Computed values

HSE predicts that the strontium lanthanum tin oxide SrLa2SnO6 (#148) has a calculated bandgap of 5.35 eV.

r²SCAN gives the zirconium zinc phosphide Zr2ZnP (#11) a distance between the nearest zinc and phosphorus atoms of 2.46 Å and a distance between the nearest zirconium and phosphorus atoms of 2.68 Å.

r²SCAN gives the Nb-Cd compound NbCd3 (#221) an elastic tensor component C11 of 154 GPa, an elastic tensor component C12 of 80.7 GPa and an elastic tensor component C44 of 67.8 GPa.

r²SCAN predicts that SrTcO4F (#12) has a V/N of 19.1 Å3/atom.

GW (G0W0@r²SCAN) predicts that the yttrium carbide Y4C3 (#220) has a calculated bandgap of 1.07 eV.

r²SCAN gives the barium nickel gallium germanide Ba2Ni4Ga3Ge (#115) an electronic density of states at the Fermi level N(EF) of 0.65 per eV per atom.

r²SCAN predicts that EuHfO3Cl (#12) has an O 2p orbital occupancy per atom of 4.9, an oxygen 2p band centre (filled states only, valence band top at zero) of -2.08 eV, a Cl 3p orbital occupancy per atom of 5.4 and a chlorine 3p band centre (filled states only, valence band top at zero) of -1.87 eV.

r²SCAN predicts that the lanthanum tin sulfide La5Sn3S (#193) has a magnetic Curie temperature of 72 K, a T_MFA of 104 K, a Curie–Weiss temperature of 104 K and a magnon bandwidth W of 213 meV.

r²SCAN predicts that the La-Zn-Ga compound La6Zn5Ga (#65) has a La 5d orbital occupancy per atom of 2.6, a band center ε_5d − EF of occupied La states of -1.60 eV, a La 4f orbital occupancy per atom of 0.2, a band center ε_4f − EF of occupied La states of -0.95 eV, a Zn 3d orbital occupancy per atom of 9.9 and a band center ε_3d − EF of occupied Zn states of -7.20 eV.

r²SCAN+U predicts that the cesium cerium tantalum oxide CsCeTa2O7 (#123) has an enthalpy of formation of -3.29 eV atom⁻¹.

r²SCAN predicts that Sr2Ag3ZnSn4 (P-4m2) has a bare conduction-electron plasma energy Ep of 4.73 eV, a minimum unscreened plasma energy over polarizations of 3.43 eV, an energy of the lowest plasmon mode of 11.75 eV, a total solar absorptance of an opaque surface of 41 %, a luminous transmittance of a 10 nm thick film of 30 % and an energy width ΔE of the hyperbolic window of 0.00 eV.

r²SCAN gives Mg2Zr2NiPtZn2 (#115) a L* of 75, a color coordinate a* of -1, a b* (CIELAB color) of 0.00 and a chroma (C*ab) of 2.